- hydrogen interstitial close to the amorphous Al2O3/amorphous SiO2 interface, 4.7 Å into the amorphous SiO2 from interface 1, bonded to 1 O at charge +1, bonded to 1 Si at charge -1: DFT-HSE06 (remark: one site in one model; a metastable level; includes a wider rearrangement of the stack; the H stays a proton, with its electrons on the stack's own atoms; not converged with the cell's size; this method missed its lab check; includes rebonding) vertical level above valence band of amorphous Al2O3 (charge 0 to +1) 1.01 eV, relaxation energy after the vertical transition (charge 0 to +1) 3.67 eV, mass-weighted displacement ΔQ between the charge states (+1/0) 17.7 amu^½ Å